First-principles data

| Crystal | Space group | Method | Result |
|---|---|---|---|
| rutile vanadium dioxide | - | r2SCAN+U | electron band mass 0.91 m₀ |
| γ-germanium telluride | No. 62 | r2SCAN+rVV10 shifted to the HSE06 gap | calculated absorption onset energy minus bandgap 0.09 eV; absorption threshold for vertical transitions at α = 10 μm⁻¹ 0.98 eV; direct contribution to the absorption coefficient at 589 nm 160 per μm; theoretical maximum power conversion efficiency of a 0.5 μm thick solar cell from direct absorption 17.4 % |
| Ba5Bi2O2 | C2/m | r2SCAN+rVV10 | density of states effective mass for electrons 1.3 m₀; effective conduction band density of states (300 K) 3.9e+19 per cm³; energy distance from the lowest conduction band to the next 0.19 eV; hole effective mass 1.7 m₀; m_h* (DOS) 3.8 m₀; VB effective density of states at room temperature 1.9e+20 per cm³ |
| orthorhombic Mg2Pd2In | No. 43 | r2SCAN | ⟨q_Bader⟩(Mg) 1.56 e; ⟨q_Bader⟩(Pd) -1.40 e; ⟨q_Bader⟩(In) -0.33 e |
| rhombohedral CsFe(SeO3)(SeO4) | No. 155 | r2SCAN+U | net magnetization 0.00 μB per atom |
| monoclinic Y2Mg3Ga2 | No. 12 | r2SCAN | optical reflectivity R at 450 nm 48 %; optical reflectivity R at 550 nm 55 %; optical reflectivity R at 633 nm 57 %; optical reflectivity R at 650 nm 57 % |
| tetragonal TaRh5Al4 | No. 123 | r2SCAN | shear modulus 124 GPa; E 313 GPa; Poisson's ratio σ 0.27; ρ_calc 9.77 g cm⁻³; bulk modulus 226 GPa; elastic anisotropy (universal index) 0.04 |
| C2H6NI2 | P-1 | r2SCAN+rVV10 | m_e* at 20° from the (100) plane normal 0.80 m₀; conduction-band effective mass at 4° from [111] 8.8 m₀; conduction-band effective mass at 6° from [01−1] 29 m₀ |
| cubic Cs2BiPuO6 | No. 225 | r2SCAN shifted to the HSE06 gap | long-wavelength index of refraction 2.57; optical dielectric constant 6.61; refractive index at 589 nm 2.91; absorption threshold for vertical transitions at α = 1 μm⁻¹ 2.54 eV; calculated absorption onset energy minus bandgap 0.23 eV; absorption threshold for vertical transitions at α = 10 μm⁻¹ 2.84 eV |
| orthorhombic TaTe3 | No. 63 | r2SCAN+rVV10 | shear modulus 27.3 GPa; E 67.3 GPa; Poisson's ratio σ 0.23; ρ_calc 8.71 g cm⁻³; bulk modulus 37.2 GPa; elastic anisotropy (universal index) 2.1 |
| Rb2PdBr2Cl2 | Cmmm | r2SCAN+rVV10 | energy offset between the first and second valence bands 0.16 eV |
| hexagonal Y3CrAl3Ge2 | No. 189 | r2SCAN | density of electronic states at ε_F 0.21 per eV per atom |
| Ac2MnFeO6 | Cmmm | r2SCAN+U | Mn 3d PDOS per atom integrated over occupied states 4.9; Mn 3d-band center vs. VBM (occupied states) -4.23 eV; Fe 3d PDOS per atom integrated over occupied states 5.6; Fe 3d-band center vs. VBM (occupied states) -6.60 eV; Ac 6d PDOS per atom integrated over occupied states 1.0; Ac 6d-band center vs. VBM (occupied states) -4.25 eV |
| tetragonal Sr2Rh3ZnGa4 | No. 115 | r2SCAN | ε_2^inter(0.5 eV) 83; ε_2^inter(0.75 eV) 68; ε_2^inter(1 eV) 36; ε_2^inter(1.25 eV) 25; ε_2^inter(1.5 eV) 19; ε_2^inter(2 eV) 12 |
| V2Mn | I4/mmm | r2SCAN | ⟨q_Bader⟩(V) 0.42 e; ⟨q_Bader⟩(Mn) -0.84 e |
| orthorhombic Ba2Zn3 | No. 71 | r2SCAN | ε_2^inter(0.5 eV) 52; ε_2^inter(0.75 eV) 40; ε_2^inter(1 eV) 31; ε_2^inter(1.25 eV) 23; ε_2^inter(1.5 eV) 23; ε_2^inter(2 eV) 12 |